First-principles data

| Formula | Symmetry | Method | Result |
|---|---|---|---|
| Tl2S3 | Cmc21 | HSE06 | theoretical band gap 1.27 eV |
| LaPt₄CuGa₂ | R3̄m | r²SCAN | mean Bader charge (La) 1.67 e; mean Bader charge (Pt) -0.89 e; mean Bader charge (Cu) 0.38 e; mean Bader charge (Ga) 0.76 e |